Simulation summary

compound, system, functional, remark, result
"MFM capacitor at V = 0 (film: Pca21 Hf0.5Zr0.5O2 (001), both electrodes: TiN (111) with N termination)", "8 cation planes thick, ordered alloy, rock-salt TiN strained to fit the film, abrupt single-domain model, polarization counted from cubic fluorite, with 1/2 H added for each outermost cation at its top interface, polarized toward the top interface, at the interface that the polarization points toward", r²SCAN+rVV10, not checked against measurements; an electrode reconstructed; the film reconstructed here, greatest height of the film's O beyond its outermost cations 0.07 Å
exit-channel complex of the gas-phase WBr5 + AlH(CH3)2 → WHBr4 + Al(CH3)2Br ligand exchange, spin doublet, PBE0-D3(BJ)//ωB97X-D3(BJ), not checked against measurements; strong spin-orbit coupling is left out, enthalpy at 298 K relative to the separated reactants -181.3 kJ/mol